At the r2SCAN meta-GGA level, Ca5Ir3O12(11-20) surface (space group P-62m) (top layer 2 O, then 2 Ca and O and, on the other side, top layer 2 Ca, then 2 O and O) shows a mean surface energy of 1.29 J/m² and a mean tensile surface stress averaged over directions of -0.7 N/m. According to r²SCAN+rVV10, a self-trapped hole in BiGaTe (space group Cm) (remark: no self-trapped carrier was found) has a trapping energy of 0.00 eV. At the r²SCAN with HSE06 band edges level, N on O's site in Zr3SiO8 (space group I-42m) (site 8i at 0.2 0.2 0.42, in the growth that favours it most) shows a formation energy with Fermi level in mid gap of 1.41 eV. According to r²SCAN+rVV10, a random alloy of In0.733La0.267Te (space group Fm-3m) has a volume of 33.1 Å³/atom. According to r2SCAN meta-GGA, substitutional Ca on the Zr site next to substitutional Sc on the Zr site in monoclinic ZrO2 (space group P2_1/c) (remark: the host may rearrange around Ca_Zr–Sc_Zr(-1); the host may rearrange around Ca_Zr(0)) has a binding energy (positive if they attract) (Ca_Zr(0) + Sc_Zr(-1) → Ca_Zr–Sc_Zr(-1)) of 0.45 eV. According to r²SCAN+rVV10 with HSE06 band edges, Sn on In's site in CuInTe2 (space group I-42d) (in the growth that favours it most) has a formation energy with Fermi level at valence band top (charge +1) of 0.07 eV, a formation energy with Fermi level at valence band top (charge 0) of 0.72 eV and a formation energy with Fermi level at valence band top (charge -1) of 1.70 eV. According to r²SCAN with HSE06 band edges, interstitial F in LiAuF4 (space group C2/c) (in the growth that favours it most) has a formation energy with Fermi level at valence band top (charge 0) of 1.81 eV and a formation energy with Fermi level at valence band top (charge -1) of 4.15 eV. According to HSE06 hybrid DFT, Sr3Al2P4(110) surface (space group C2/c) (top layer AlP, then Sr, from the bulk band edges) has an electron affinity of 2.10 eV. According to r2SCAN meta-GGA, substitutional Nb on the Hf site next to substitutional Sn on the Hf site in m-HfO2 has a transition level above valence band (+1/0) of 3.14 eV, a transition level above valence band (0/-2) of 3.76 eV and a transition level above valence band (-2/-3) of 4.22 eV. At the HSE06 hybrid DFT level, N vacancy in Al7BN8 (space group Cm) (site 2a at 0.42 0 0.67) shows a zero phonon line (electron capture at charge +2) of 3.99 eV, a relaxation energy (electron capture at charge +2) of 1.10 eV, a mean phonon energy (electron capture at charge +2) of 67 meV, a lower bound on the Huang Rhys factor (electron capture at charge +2) of 16.3, a classical barrier to nonradiative capture (electron capture at charge +2) of 1.91 eV and an emission peak if radiative (electron capture at charge +2) of 2.90 eV. According to r²SCAN+rVV10, a random alloy of CdS1−xSex (x = 0.114) (space group P6_3mc) has a mixing energy of 1.6 meV/atom, an interaction parameter of 0.032 eV per shared site, a density of 4.90 g/cm³ and a volume above Vegard's law of 0.0 %. At the r2SCAN meta-GGA level, a random alloy of Sr0.25Ca0.75WO4 (space group I41/a) shows a formation energy of -2.87 eV/atom. According to r2SCAN meta-GGA, substitutional Ge on the Y site next to substitutional Hf on the Y site in cubic Y2O3 has a transition level above valence band (+2/0) of 2.58 eV, a transition level above valence band (0/-1) of 3.97 eV and a transition level above valence band (-1/-2) of 4.35 eV. According to r²SCAN with HSE06 band edges, substitutional Tm on the Sr site in Ba5SrO6 (space group C2/m) (under the most favorable growth conditions for the defect) has a formation energy with Fermi level at valence band top (charge +1) of -3.03 eV and a formation energy with Fermi level at valence band top (charge 0) of 0.45 eV. According to HSE06 hybrid DFT, Sc on Bi's site in BiScO3 (space group C2/c) has a transition level above valence band (0/-2) of 3.65 eV and a transition level below conduction band (0/-2) of 0.24 eV. According to r²SCAN+rVV10, NiMnTeS (space group R3m) has a layer thickness between outermost nuclei of 3.27 Å, a layer strain when freed of 0.0 %, a layer spacing in the crystal of 6.31 Å and a shortest contact between layers of 3.78 Å.